First-principles data

Within DFT (r2SCAN), V12MoSi3 [#47] is found to have a permittivity at 633 nm (ε1) of -5.0 and a permittivity at 633 nm (ε2) of 29. Ca5MgZn6 [#71] was studied in DFT (r2SCAN), where its permittivity at 633 nm (ε1) equals -5.5 and its permittivity at 633 nm (ε2) equals 9.0.